A W–vacancy defect pair (W_{Hf}–V_{O}) in monoclinic hafnium(IV) oxide (charge 0, spin 1, on the O site with 4 Hf at a mean 2.20 Å, about C1 symmetry, nucleus: W with 6 O at 2.06 to 2.19 Å, part of the defect and with the most spin) was studied in HSE06 (remark: transition-metal guests' couplings missed their lab check; the orbital term is left out, and may be large; the isotropic part lacks core polarization; in a test radical the isotropic part was over 25% off the all-electron value), where its anisotropic ¹⁸³W hyperfine coupling constant b (A∥ = a + 2b) equals 8.40 MHz.